Calculated properties

compound  space group  case  functional  shortest P-Cu distance [Å]  displacement of P off the lattice site [Å]
cubic Cu  Fm-3m, no. 225  substitutional Mg-P pair (both on Cu sites), cell with 108 lattice sites, actual separation 2.67 Å, nominal site separation 2.53 Å, 4 mutual host neighbours  r²SCAN  2.41  0.13